Computed values

HSE06 hybrid DFT predicts that a neutral Ga interstitial in Ga8 Mg2 Pd1 (space group P4/mmm) (33-atom cell) has a DOS near E_F (about ±0.4 eV) of 0.307 states/eV per atom.

HSE06 hybrid DFT predicts that In substituting for Sn in NiAs-type SnCu (space group P63/mmc) (12.5% In) has a DOS near E_F (about ±0.4 eV) of 0.290 states/eV per atom.

DFT (PBEsol) predicts that substitutional Ta on the Y site in Ge1 Ni1 Y1 (space group Pnma) (1 in 8) has a DOS near E_F (about ±0.4 eV) of 0.571 states/eV per atom.

HSE06+D3(BJ) gives substitutional Cu on the Ta site (site 2 of 2) in 4Hb-TaSe2 (1 in 12) a DOS near E_F (about ±0.4 eV) of 0.411 states/eV per atom.

HSE06 hybrid DFT gives a neutral vacant Y site (12-fold site) in Ir1 Ru1 Y4 (space group C2/c) (24-atom cell) a DOS near E_F (about ±0.4 eV) of 0.569 states/eV per atom.

r2SCAN meta-GGA gives Hf3 N8 Sc5 (space group R-3m) a DOS near E_F (about ±0.4 eV) of 0.188 states/eV per atom.

HSE06 hybrid DFT gives a neutral Mg vacancy in MgScAu2 (space group Fm-3m) (64-atom cell) a DOS near E_F (about ±0.4 eV) of 0.436 states/eV per atom.

optB88-vdW predicts that substitutional Cl on the O site (site 1 of 3) in Ca2 Co3 O8 (space group C2/m) (1 in 16) has a DOS near E_F (about ±0.4 eV) of 0.475 states/eV per atom, a degree of spin polarisation around E_F of -56.38 %, a M_tot per cell of 5.039 μB and a largest local spin magnetic moment μ_spin of 0.665 μB.

v2-sregTM gives Fe2 Se3 (space group R-3c) a DOS near E_F (about ±0.4 eV) of 0.724 states/eV per atom.

r²SCAN+SOC gives a neutral Hf interstitial in ordered Hf0.5Ti0.5MoN (space group Pm) (24-atom cell) (remark: doubtful: the average over energy may be far from the value at the Fermi level itself, and can even change the other way) a DOS near E_F (about ±0.4 eV) of 0.462 states/eV per atom.

HSE06 hybrid DFT gives Sn substituting for Cr in NbCrN (space group P4/nmm) (1 in 8) a DOS near E_F (about ±0.4 eV) of 0.270 states/eV per atom.

WC gives Ag3 Al5 (space group P3m1) a DOS near E_F (about ±0.4 eV) of 0.361 states/eV per atom.

DFT (PBEsol) gives substitutional Pt on the Ru site (site 1 of 4) in Rh1 Ru4 (space group P-3m1) (12.5% Pt) a DOS near E_F (about ±0.4 eV) of 1.015 states/eV per atom.

DFT (PBEsol) gives the neutral O interstitial in Ru1 Ta15 (space group Pm-3m) (32-atom cell) a DOS near E_F (about ±0.4 eV) of 0.988 states/eV per atom.

r2SCAN meta-GGA gives neutral antisite Al on the Sc sublattice (next to 8 Al) in Ag1 Al3 Sc4 (space group Pmmm) (32-atom cell) a DOS near E_F (about ±0.4 eV) of 0.613 states/eV per atom.

DFT (PBEsol) gives a neutral vacant Ag site in Ag1 Au6 Zr1 (space group C2/m) (32-atom cell) a DOS near E_F (about ±0.4 eV) of 0.428 states/eV per atom.